When Ag2NiGeS4 [P1] is calculated with DFT-r2SCAN, the largest phonon frequency in the Brillouin zone is 388 1/cm, the highest zone-center longitudinal optical phonon frequency is 388 1/cm, the arithmetic mean of the phonon frequencies is 191 1/cm, the Debye temperature Θ_D based on the mean phonon frequency ⟨ω⟩ is 367 K, the width of the widest forbidden frequency range between phonon bands is 23 1/cm and the ZPE is 35.5 meV atom⁻¹.
We ran DFT-r2SCAN on A15 Mo3Ga [Pm-3n] and found that its largest phonon frequency in the Brillouin zone is 294 1/cm, its arithmetic mean of the phonon frequencies is 198 1/cm, its Debye temperature Θ_D based on the mean phonon frequency ⟨ω⟩ is 379 K, its width of the widest forbidden frequency range between phonon bands is 0 1/cm, its ZPE is 36.7 meV atom⁻¹ and its specific heat c_v at 298 K is 0.258 J/g·K.
We ran DFT-r2SCAN on Bi4Ir6O19 [I23] (remark: may be too low, without LO-TO splitting) and found that its largest phonon frequency in the Brillouin zone is 752 1/cm.
When pyrite-type MnS2 is calculated with DFT-r2SCAN, the largest phonon frequency in the Brillouin zone is 478 1/cm, the arithmetic mean of the phonon frequencies is 213 1/cm, the Debye temperature Θ_D based on the mean phonon frequency ⟨ω⟩ is 409 K, the width of the widest forbidden frequency range between phonon bands is 211 1/cm, the ZPE is 39.6 meV atom⁻¹ and the specific heat c_v at 298 K is 0.567 J/g·K.
When BaAuScS3 [P2_1/m] is calculated with DFT-r2SCAN (remark: has imaginary modes; may be too low, without LO-TO splitting), the largest phonon frequency in the Brillouin zone is 332 1/cm.
When YAgCr2O8 [I-4m2] is calculated with DFT-r2SCAN, the largest phonon frequency in the Brillouin zone is 992 1/cm, the highest zone-center longitudinal optical phonon frequency is 980 1/cm, the arithmetic mean of the phonon frequencies is 377 1/cm, the Debye temperature Θ_D based on the mean phonon frequency ⟨ω⟩ is 723 K, the width of the widest forbidden frequency range between phonon bands is 378 1/cm and the ZPE is 70.1 meV atom⁻¹.
We ran DFT-r2SCAN on SrRuVO6 [P3] and found that its largest phonon frequency in the Brillouin zone is 764 1/cm, its arithmetic mean of the phonon frequencies is 365 1/cm, its Debye temperature Θ_D based on the mean phonon frequency ⟨ω⟩ is 701 K, its width of the widest forbidden frequency range between phonon bands is 33 1/cm, its ZPE is 68.0 meV atom⁻¹ and its specific heat c_v at 298 K is 0.504 J/g·K.
We ran r2SCAN+U on NiMoO4 [Cmcm] and found that its largest phonon frequency in the Brillouin zone is 988 1/cm, its highest zone-center longitudinal optical phonon frequency is 988 1/cm, its arithmetic mean of the phonon frequencies is 389 1/cm, its Debye temperature Θ_D based on the mean phonon frequency ⟨ω⟩ is 746 K, its width of the widest forbidden frequency range between phonon bands is 272 1/cm and its ZPE is 72.3 meV atom⁻¹.
When YbAg [Pm-3m] is calculated with DFT-r2SCAN, the largest phonon frequency in the Brillouin zone is 113 1/cm, the arithmetic mean of the phonon frequencies is 76 1/cm, the Debye temperature Θ_D based on the mean phonon frequency ⟨ω⟩ is 146 K, the width of the widest forbidden frequency range between phonon bands is 0 1/cm, the ZPE is 14.1 meV atom⁻¹ and the specific heat c_v at 298 K is 0.175 J/g·K.
We ran DFT-r2SCAN on ordered Ge0.25Si0.75O2 [P3_221] and found that its largest phonon frequency in the Brillouin zone is 1202 1/cm, its highest zone-center longitudinal optical phonon frequency is 1202 1/cm, its arithmetic mean of the phonon frequencies is 532 1/cm, its Debye temperature Θ_D based on the mean phonon frequency ⟨ω⟩ is 1021 K, its width of the widest forbidden frequency range between phonon bands is 159 1/cm and its ZPE is 98.9 meV atom⁻¹.
When BiRuO4 [C2/c] is calculated with DFT-r2SCAN, the largest phonon frequency in the Brillouin zone is 760 1/cm, the arithmetic mean of the phonon frequencies is 337 1/cm, the Debye temperature Θ_D based on the mean phonon frequency ⟨ω⟩ is 647 K, the width of the widest forbidden frequency range between phonon bands is 0 1/cm, the ZPE is 62.7 meV atom⁻¹ and the specific heat c_v at 298 K is 0.313 J/g·K.
When AgSnSbS4 [Imma] is calculated with DFT-r2SCAN (remark: has imaginary modes; may be too low, without LO-TO splitting), the largest phonon frequency in the Brillouin zone is 321 1/cm.
When TiSnNbO6 [P-31c] is calculated with r2SCAN+U (remark: may be too low, without LO-TO splitting), the largest phonon frequency in the Brillouin zone is 638 1/cm.
When SrGa2Se4 [Cccm] is calculated with r2SCAN+rVV10, the largest phonon frequency in the Brillouin zone is 294 1/cm, the arithmetic mean of the phonon frequencies is 148 1/cm, the Debye temperature Θ_D based on the mean phonon frequency ⟨ω⟩ is 283 K, the width of the widest forbidden frequency range between phonon bands is 11 1/cm, the ZPE is 27.5 meV atom⁻¹ and the specific heat c_v at 298 K is 0.305 J/g·K.
When Ca3AlP3 [Pnma] is calculated with DFT-r2SCAN, the largest phonon frequency in the Brillouin zone is 416 1/cm, the highest zone-center longitudinal optical phonon frequency is 416 1/cm, the arithmetic mean of the phonon frequencies is 220 1/cm, the Debye temperature Θ_D based on the mean phonon frequency ⟨ω⟩ is 422 K, the width of the widest forbidden frequency range between phonon bands is 0 1/cm and the ZPE is 40.9 meV atom⁻¹.
We ran DFT-r2SCAN on Sr2ZrSnO6 [P21/c] and found that its largest phonon frequency in the Brillouin zone is 777 1/cm, its arithmetic mean of the phonon frequencies is 310 1/cm, its Debye temperature Θ_D based on the mean phonon frequency ⟨ω⟩ is 594 K, its width of the widest forbidden frequency range between phonon bands is 104 1/cm, its ZPE is 57.6 meV atom⁻¹ and its specific heat c_v at 298 K is 0.420 J/g·K.
When Mg2PdO4 [Imma] is calculated with DFT-r2SCAN, the largest phonon frequency in the Brillouin zone is 717 1/cm, the highest zone-center longitudinal optical phonon frequency is 717 1/cm, the arithmetic mean of the phonon frequencies is 409 1/cm, the Debye temperature Θ_D based on the mean phonon frequency ⟨ω⟩ is 784 K, the width of the widest forbidden frequency range between phonon bands is 0 1/cm and the ZPE is 76.0 meV atom⁻¹.
When Sc2V4O9 [P2/c] is calculated with r2SCAN+U, the largest phonon frequency in the Brillouin zone is 698 1/cm, the arithmetic mean of the phonon frequencies is 376 1/cm, the Debye temperature Θ_D based on the mean phonon frequency ⟨ω⟩ is 721 K, the width of the widest forbidden frequency range between phonon bands is 0 1/cm, the ZPE is 69.9 meV atom⁻¹ and the specific heat c_v at 298 K is 0.645 J/g·K.
We ran r2SCAN+rVV10 on ordered MgTe0.8S0.2 [P3m1] and found that its largest phonon frequency in the Brillouin zone is 389 1/cm, its highest zone-center longitudinal optical phonon frequency is 389 1/cm, its arithmetic mean of the phonon frequencies is 173 1/cm, its Debye temperature Θ_D based on the mean phonon frequency ⟨ω⟩ is 332 K, its width of the widest forbidden frequency range between phonon bands is 35 1/cm and its ZPE is 32.2 meV atom⁻¹.
When Ra2MgCl6 [P2_1/c] is calculated with r2SCAN+rVV10, the largest phonon frequency in the Brillouin zone is 346 1/cm, the highest zone-center longitudinal optical phonon frequency is 346 1/cm, the arithmetic mean of the phonon frequencies is 147 1/cm, the Debye temperature Θ_D based on the mean phonon frequency ⟨ω⟩ is 283 K, the width of the widest forbidden frequency range between phonon bands is 51 1/cm and the ZPE is 27.4 meV atom⁻¹.
We ran r2SCAN+U on calcite-type VBO3 [R-3c] and found that its largest phonon frequency in the Brillouin zone is 1346 1/cm, its highest zone-center longitudinal optical phonon frequency is 1346 1/cm, its arithmetic mean of the phonon frequencies is 557 1/cm, its Debye temperature Θ_D based on the mean phonon frequency ⟨ω⟩ is 1068 K, its width of the widest forbidden frequency range between phonon bands is 260 1/cm and its ZPE is 103.6 meV atom⁻¹.
When CaPtSb [Pnma] is calculated with DFT-r2SCAN, the largest phonon frequency in the Brillouin zone is 224 1/cm, the arithmetic mean of the phonon frequencies is 129 1/cm, the Debye temperature Θ_D based on the mean phonon frequency ⟨ω⟩ is 247 K, the width of the widest forbidden frequency range between phonon bands is 0 1/cm, the ZPE is 24.0 meV atom⁻¹ and the specific heat c_v at 298 K is 0.202 J/g·K.
We ran DFT-r2SCAN on scheelite-type BaWO4 [I4_1/a] and found that its largest phonon frequency in the Brillouin zone is 941 1/cm, its arithmetic mean of the phonon frequencies is 341 1/cm, its Debye temperature Θ_D based on the mean phonon frequency ⟨ω⟩ is 653 K, its width of the widest forbidden frequency range between phonon bands is 410 1/cm, its ZPE is 63.3 meV atom⁻¹ and its specific heat c_v at 298 K is 0.300 J/g·K.
We ran DFT-r2SCAN on skutterudite Sn3Ir2Se3 [R-3] and found that its largest phonon frequency in the Brillouin zone is 252 1/cm, its highest zone-center longitudinal optical phonon frequency is 252 1/cm, its arithmetic mean of the phonon frequencies is 155 1/cm, its Debye temperature Θ_D based on the mean phonon frequency ⟨ω⟩ is 298 K, its width of the widest forbidden frequency range between phonon bands is 7 1/cm and its ZPE is 28.9 meV atom⁻¹.
When Cs2NiO2 [I4/mmm] is calculated with r2SCAN+U+rVV10, the largest phonon frequency in the Brillouin zone is 886 1/cm, the highest zone-center longitudinal optical phonon frequency is 886 1/cm, the arithmetic mean of the phonon frequencies is 199 1/cm, the Debye temperature Θ_D based on the mean phonon frequency ⟨ω⟩ is 383 K, the width of the widest forbidden frequency range between phonon bands is 453 1/cm and the ZPE is 37.1 meV atom⁻¹.
When hexagonal Na3Bi [P6_3/mmc] is calculated with r2SCAN+rVV10 (remark: may be too low, without LO-TO splitting), the largest phonon frequency in the Brillouin zone is 209 1/cm.
When Tb2O2S [P-3m1] is calculated with DFT-r2SCAN, the largest phonon frequency in the Brillouin zone is 558 1/cm, the highest zone-center longitudinal optical phonon frequency is 557 1/cm, the arithmetic mean of the phonon frequencies is 273 1/cm, the Debye temperature Θ_D based on the mean phonon frequency ⟨ω⟩ is 523 K, the width of the widest forbidden frequency range between phonon bands is 0 1/cm and the ZPE is 50.7 meV atom⁻¹.
When Ge3AsP2 [C2/m] is calculated with r2SCAN+rVV10, the largest phonon frequency in the Brillouin zone is 382 1/cm, the highest zone-center longitudinal optical phonon frequency is 380 1/cm, the arithmetic mean of the phonon frequencies is 220 1/cm, the Debye temperature Θ_D based on the mean phonon frequency ⟨ω⟩ is 422 K, the width of the widest forbidden frequency range between phonon bands is 23 1/cm and the ZPE is 41.0 meV atom⁻¹.
We ran DFT-r2SCAN on half-Heusler DyNiSb and found that its largest phonon frequency in the Brillouin zone is 189 1/cm, its highest zone-center longitudinal optical phonon frequency is 189 1/cm, its arithmetic mean of the phonon frequencies is 139 1/cm, its Debye temperature Θ_D based on the mean phonon frequency ⟨ω⟩ is 266 K, its width of the widest forbidden frequency range between phonon bands is 0 1/cm and its ZPE is 25.8 meV atom⁻¹.
When Tl2MoO4 [C2] is calculated with DFT-r2SCAN, the largest phonon frequency in the Brillouin zone is 905 1/cm, the highest zone-center longitudinal optical phonon frequency is 903 1/cm, the arithmetic mean of the phonon frequencies is 270 1/cm, the Debye temperature Θ_D based on the mean phonon frequency ⟨ω⟩ is 518 K, the width of the widest forbidden frequency range between phonon bands is 428 1/cm and the ZPE is 50.2 meV atom⁻¹.
We ran DFT-r2SCAN on Rb2CO3 [P21/c] and found that its largest phonon frequency in the Brillouin zone is 1493 1/cm, its highest zone-center longitudinal optical phonon frequency is 1493 1/cm, its arithmetic mean of the phonon frequencies is 415 1/cm, its Debye temperature Θ_D based on the mean phonon frequency ⟨ω⟩ is 796 K, its width of the widest forbidden frequency range between phonon bands is 456 1/cm and its ZPE is 77.2 meV atom⁻¹.
We ran DFT-r2SCAN on Sr2GeN2 [P4_2/mbc] (remark: may be too low, without LO-TO splitting) and found that its largest phonon frequency in the Brillouin zone is 657 1/cm.